With DFT (PBEsol), we obtain for monoclinic Ni3AuCu2Sn2 (Pm) (biaxial ε∥ = +2.4%, (001) plane) (remark: doubtful) a first-shell Cu bond distance (max.) of 2.962 Å.

Calculations on monoclinic Au5Cu3Sn8 (C2/m) (biaxial ε∥ = -1.5%, (001) plane) with r2SCAN meta-GGA yield a first-shell Cu bond distance (max.) of 2.843 Å and an ε⊥ (normal to the (001) plane) of 1.791 %.